| formula | space group | method | result |
|---|---|---|---|
| RbK2CrO4 | Fmm2 | HSE06 | computed band gap 2.48 eV |
| PbK2I4 | Cmmm | r2SCAN+rVV10 | nearest neighbours (Pb–I) 3.25 Å; nearest neighbours (K–I) 3.45 Å |
| Hf3As | C2/c | r2SCAN | resistivity times mean free path along worst axis 73.1 ×10⁻¹⁶ Ω m² |
| AlRhCa2 | R3m | r2SCAN+rVV10 | mean Bader basin volume (Ca) 25.8 Å³; mean Bader basin volume (Rh) 46.5 Å³; mean Bader basin volume (Al) 15.5 Å³ |
| cadmium tetraiodomercurate | P-4m2 | r2SCAN+rVV10 | nearest neighbours (Cd–I) 2.80 Å; nearest neighbours (Hg–I) 2.82 Å |
| Zr2SeS3 | Pmn21 | r2SCAN | r2SCAN gap without the coupling 1.11 eV |
| Tl2CsAsO4 | Imm2 | r2SCAN | electron density of states mass 0.49 m_e; effective density of conduction states at 300 K 8.7e+18 per cm³; distance to the next conduction band 1.54 eV; hole mass 1.3 m_e; hole density of states mass 2.5 m_e; effective density of valence states at 300 K 1e+20 per cm³ |
| Ca5Ba3 | Cmmm | r2SCAN | density 2.48 g/cm³ |
| Ac2LaCs3S6 | C2/m | r2SCAN+rVV10 shifted to the HSE06 gap | onset of direct absorption at 1 per μm 3.60 eV; computed onset above band gap 0.11 eV; onset of direct absorption at 10 per μm 3.84 eV; direct absorption at 589 nm 0.00 per μm; efficiency of an ideal solar cell 0.5 μm thick by direct absorption 0.9 % |
| Zn2Rh3Si | Cmmm | r2SCAN | mean interband ε2 from 800 to 2500 nm 19 |
| Ga2AuPd2 | P4/mbm | r2SCAN | resistivity times mean free path along worst axis 15.3 ×10⁻¹⁶ Ω m² |
| Mn3YGe2 | C2/m | r2SCAN | mean Bader basin volume (Y) 16.1 Å³; mean Bader basin volume (Mn) 14.0 Å³; mean Bader basin volume (Ge) 23.3 Å³ |